Simulation summary

HSE06 on r2SCAN geometries predicts that a Ga atom (bonded to 5 O at 1.88 to 2.00 Å) in amorphous InGaZnO₄ (defect-free, quenched sample 6) (remark: such values missed their lab check; a learned potential made the glass) has a ⁷¹Ga quadrupolar coupling constant C_Q of 17.3 MHz.